Relaxed structures from a DFT study of the gas-phase ligand exchange RhCl3 + GeH4 → RhHCl2 + GeH3Cl

They can include metastable forms and fragments. Learned potentials proposed many of the starting structures.

The products' complex (3 Cl, 1 Ge, 4 H and 1 Rh atoms, singlet), relaxed in ωB97X-D3(BJ):
9
pbc="F F F"
Rh 0.131 0.751 -0.615
Cl -0.771 1.879 -2.33
Cl -2.092 -0.018 0.223
Cl 2.202 1.376 -1.197
Ge -0.289 -0.814 1.184
H -0.378 -0.458 2.664
H -0.157 -2.296 0.864
H 0.305 -0.486 -1.429
H 1.05 0.066 0.636

An intermediate (3 Cl, 1 Ge, 4 H and 1 Rh atoms, singlet), relaxed in ωB97X-D3(BJ):
9
pbc="F F F"
Rh 0.419 1.219 -0.411
Cl -1.337 0.796 -1.794
Cl -0.76 1.421 1.447
Cl 2.275 2.147 0.434
Ge -0.423 -1.12 -0.017
H 0.059 -1.862 -1.265
H 0.39 -1.558 1.211
H 1.291 0.13 0.145
H -1.915 -1.173 0.25

The reactants' complex (3 Cl, 1 Ge, 4 H and 1 Rh atoms, singlet), relaxed in ωB97X-D3(BJ):
9
pbc="F F F"
Rh 0.286 -0.809 0.459
Cl 0.554 -2.932 -0.134
Cl 0.636 -1.373 2.577
Cl -1.937 -0.814 0.528
Ge 0.065 1.268 -0.733
H -1.288 1.876 -1.05
H 1.286 2.048 -1.214
H 0.227 0.999 0.878
H 0.171 -0.264 -1.312

An intermediate (3 Cl, 1 Ge, 4 H and 1 Rh atoms, singlet), relaxed in ωB97X-D3(BJ):
9
pbc="F F F"
Rh -0.424 0.894 -0.144
Cl -2.327 -0.167 -0.87
Cl -0.381 2.236 -1.915
Cl 1.434 1.884 0.776
Ge 0.368 -1.132 0.569
H -0.576 -0.063 1.4
H 0.449 0.027 -1.06
H -0.336 -2.417 0.158
H 1.792 -1.262 1.086
